DFT (PBEsol) predicts that substitutional Cl on a Si site at the C54 TiSi2(001)/N-terminated TiN(111) coincidence interface (one solute per 1.38 nm² of interface, 7:19 surface-cell match, rotation angle 4.2°, TiN under -3.1% and -3.6% in-plane strain, a shortest, c longest) (remark: not checked against measurements; an idealized interface, with no sites tried inside the TiN; may depend strongly on the coverage) has an energy of the solute at its most stable segregation site minus that on a substitutional site in bulk TiSi2 of -1.62 eV.